Be4SiC3 (space group I-4m2, no. 119) by r2SCAN -> volume 7.6 Å^3/atom
BeCu2O4 (space group I4_1/amd, no. 141) by r2SCAN -> formation energy -1.16 eV/atom
GaFeNiZnO5 (space group P-1, no. 2) by r²SCAN+U -> K0 176 GPa
BeOsKH7 (space group P2_1, no. 4) by r2SCAN -> volume 11.3 Å^3/atom
Pd13S2 (space group P-1, no. 2) by PBEsol+DMFT at 600 K with a fixed double counting -> percentage of magnetic-ion-derived states at the poorer edge of the DMFT gap Eg, reported as 0 if Eg is zero or set by a wide band 0.00 %
PtCo7 (space group Fm-3m, no. 225) by r2SCAN -> volume 11.6 Å^3/atom
MnFe2Pd (space group P4/mmm) by r2SCAN -> highest magnetic moment on any atom 4.15 μ_B, magnetization 1.26 T, unsigned degree of spin polarisation at EF 57 %, magnetic energy difference ΔE = E_other − EFM (lowest-energy other order) -55 meV per magnetic atom
Mo6In5O19 (space group P321, no. 150) by r2SCAN -> volume 12.1 Å^3/atom
Ti2O7S (space group C2/m, no. 12) by r²SCAN+rVV10 -> volume 11.1 Å^3/atom
InMoMn2 (space group Fm-3m, no. 225) by PBEsol -> total magnetic moment per atom 0.25 μ_B/atom
CoNi2Ge2 (space group P21/m) by r2SCAN -> volume 12.8 Å^3/atom
Sr2CaH6 (space group Pnma) by r2SCAN -> volume 13.8 Å^3/atom
PdIrCo6 (space group Fm-3m, no. 225), double counting: fixed, bands: pbesol, kelvin: 600 by PBEsol+DMFT at 600 K with a fixed double counting -> percentage of magnetic-ion-derived states at the poorer edge of the DMFT gap Eg, reported as 0 if Eg is zero or set by a wide band 0.00 %
ordered Cs0.5Li0.5Au (space group I-42d, no. 122) by HSE06 -> theoretical E_gap 1.83 eV
MoS (space group C2/m, no. 12) by r²SCAN+rVV10 -> volumetric mass density 6.22 g/cm³, energy above the convex hull of competing phases 48 meV/atom, cohesive energy 5.23 eV/atom, electronic DOS g(EF) 0.17 per eV per atom
CoCrHoSi2 (space group P4/nmm, no. 129), double counting: fixed, bands: pbesol, kelvin: 600 by PBEsol+DMFT at 600 K with a fixed double counting (remark: 4f levels left out) -> percentage of magnetic-ion-derived states at the poorer edge of the DMFT gap Eg, reported as 0 if Eg is zero or set by a wide band 0.00 %
SnIr2O6 (space group Cmmm) by r²SCAN+rVV10 -> highest magnetic moment on any atom 0.28 μ_B, magnetization 0.00 T, unsigned degree of spin polarisation at EF 0.00 %, magnetic energy difference ΔE = E_other − EFM (lowest-energy other order) -5 meV per magnetic atom
alpha-Cu3As2O8 (space group P2_1/c, no. 14) by derived from the RPA on the spins' coupling (on r²SCAN+U's orbitals) -> RPA stabilization energy of the lowest antiferro- or ferrimagnetic order over FM 7 meV per magnetic atom
MoCuO4 (space group C2/c, no. 15) by r²SCAN+U -> formation energy -1.50 eV/atom [observed: MoCuO4 (P-1): formation enthalpy -226.6 kcal/mol]
Cu2Y (space group P6/mmm, no. 191) by r2SCAN -> K0 88 GPa
TiW2Co (space group Fm-3m), (331) surface by PBEsol -> vacuum work function 4.35 eV
MoScSbO6 (space group P2_1, no. 4) by r²SCAN+rVV10 -> formation energy -2.46 eV/atom
In5Mn3O12 (space group P-6m2, no. 187) by r2SCAN -> G-modulus 65 GPa, Young's modulus of elasticity 175 GPa
Co2Nb2BaAs4 (space group Pmna, no. 53) by r2SCAN -> volumetric mass density 5.99 g/cm³, energy above the convex hull of competing phases 86 meV/atom, cohesive energy 4.60 eV/atom, electronic DOS g(EF) 0.24 per eV per atom